According to DFT (r2SCAN), Sn₂Si₃Ge₅ in Imm2 (+3% uniaxial strain along [010], other dimensions held) has a strain energy of 9.006 meV atom⁻¹ and a uniaxial tensile stress (negative in compression) of 4.068 GPa.

According to PET-OMat-S (machine-learned potential), WMo in Ama2 (+2.4% uniaxial strain along [010], other dimensions held) has a strain energy of 10.92 meV atom⁻¹ and a uniaxial tensile stress (negative in compression) of 8.760 GPa.

At the PBE+D3(BJ) level, a two-dimensional (2D) nanosheet of InSbTe₃ (+1.6% biaxial strain in its plane) shows a strain energy of 3.076 meV atom⁻¹ and an average in-plane stress (tensile positive) of 1.132 N/m.

According to Stillinger-Weber (force field), CdZn₄S₄Te in R3m (+2% biaxial strain in the (0001) plane) has a strain energy of 10.32 meV atom⁻¹ and a mean in-plane stress σ∥ (positive = tensile) of 3.533 GPa.

At the DFT (PBE) level, KYAg8 in C2/m (-3% biaxial strain in the (001) plane) (remark: doubtful) shows a strain energy of 3.987 meV atom⁻¹.

At the PET-MAD-S 1.6 (machine-learned potential) level, Cr₃TaCN₃ in P3m1 (-0.8% uniaxial strain along [0001]) shows a strain energy of 1.053 meV atom⁻¹ and a uniaxial tensile stress (negative in compression) of -4.838 GPa.

According to DFT (PBEsol), AuScSe₂ in P3m1 (+2.4% biaxial strain in the (11-20) plane, other dimensions held) has a strain energy of 5.505 meV atom⁻¹ and a mean in-plane stress σ∥ (positive = tensile) of 1.497 GPa.

According to DFT (LDA), wurtzite MgTe in P63mc (-4.5% biaxial strain in the (0001) plane) has a strain energy of 27.63 meV atom⁻¹ and a mean in-plane stress σ∥ (positive = tensile) of -3.102 GPa.

At the DFT (LDA) level, Pt₅NiGe₂Si₂ in Cm (-2% biaxial strain in the (001) plane) (remark: doubtful) shows a strain energy of 10.89 meV atom⁻¹.

At the DFT (PBEsol) level, Ba₂ZnTeO₆ in Fm3̄m (+2% biaxial strain in the (001) plane, other dimensions held) shows a strain energy of 8.082 meV atom⁻¹ and a mean in-plane stress σ∥ (positive = tensile) of 4.784 GPa.

According to GFN1-xTB (tight binding), Mo₂SSe₃ in P3̄m1 (+1.6% biaxial strain in the (0001) plane) (remark: doubtful: it relaxed to a cell whose proportions differ from the given one's by over 8%) has a strain energy of 4.985 meV atom⁻¹ and a mean in-plane stress σ∥ (positive = tensile) of 2.465 GPa.

At the CHGNet 0.3.0 (machine-learned potential) level, Bi₃SbPO₄Cl in Cm (-1.2% biaxial strain in the (001) plane) shows a strain energy of 1.167 meV atom⁻¹ and a mean in-plane stress σ∥ (positive = tensile) of -0.749 GPa.